Simulation summary

formula	symmetry	method	remark	maximum local moment m$_{max}$ [μ_B]	magnetization [T]	magnitude of the spin polarization at the Fermi level [%]
Ta$_3$Mn$_2$SiC	Fd-3m	r2SCAN meta-GGA	the magnetic order is undecided	2.18	0.35	58